Simulation summary

We ran r2SCAN+rVV10 on Hg3S2I2 [Imma] and found that its E_form is -0.29 eV atom⁻¹.
We ran r²SCAN on Ti6VSn [Amm2] and found that its E_form is -0.11 eV atom⁻¹.